Compound & Symmetry & Method & Result & measured \\
\hline
sodium fluoride & I4/mcm, #140 & PBE & formation energy from the elements -2.66 eV atom⁻¹ & NaF (villiaumite, Fm-3m): formation enthalpy = -576.6 kJ/mol \\
Cs2 I2 K2 O1 & I4/mmm, #139 & diffusion Monte Carlo on cohesion (with LDA's fixed nodes) & DMC cohesive energy 2.79 eV atom⁻¹ & - \\